Simulation summary

Calculations on Hf1 O4 V1 (I4_1md) with DFT (PBE) yield a DOS within ~0.4 eV of E_F of 0.371 states/eV per atom, a DOS spin polarization near E_F of 97.71 % and a highest spin moment of any atom of 0.819 Bohr magnetons.

Calculations on Co1 Ir1 (R-3m) with DFT (r2SCAN) yield a DOS within ~0.4 eV of E_F of 1.083 states/eV per atom and a highest spin moment of any atom of 1.891 Bohr magnetons.

Calculations on I2 Mo1 P2 W1 (Pmc2_1) with r2SCAN+D3(BJ) yield a DOS within ~0.4 eV of E_F of 0.545 states/eV per atom.

Calculations on Si11 Sn1 (C222) (biaxially strained by -0.75% in the (001) plane) with DFT (PBEsol) yield a DOS within ~0.4 eV of E_F of 0.363 states/eV per atom and an average of the two in-plane principal stresses (tension taken as positive) of -1.764 GPa.

Calculations on Ag12 Sb1 Sn3 (Pmm2) (uniaxial strain ε = -4.5% along [100]) with DFT (PBEsol) yield a DOS within ~0.4 eV of E_F of 0.250 states/eV per atom, an energy relative to the unstrained structure of 11.74 meV atom⁻¹ and a uniaxial stress (+ tensile, − compressive) of -4.536 GPa.

Calculations on Co6 Ge6 Zr1 (P6/mmm) (+3% (0001) biaxial strain, out-of-plane dimension fixed) with DFT (PBE) yield a DOS within ~0.4 eV of E_F of 0.824 states/eV per atom, an energy relative to the unstrained structure of 25.07 meV atom⁻¹ and an average of the two in-plane principal stresses (tension taken as positive) of 9.335 GPa.

With DFT (PBE), we obtain for Hf3 Se7 Ta1 Te1 (P3m1) (uniaxial strain ε = -1.5% along [0001]) a DOS within ~0.4 eV of E_F of 0.281 states/eV per atom.

Calculations on TiMo3S8 (P-6m2) (-3% biaxial strain in the (0001) plane, other dimensions held) with DFT (PBE) (remark: doubtful: the average over energy may be far from the value at the Fermi level itself, and can even change the other way) yield a DOS within ~0.4 eV of E_F of 0.135 states/eV per atom.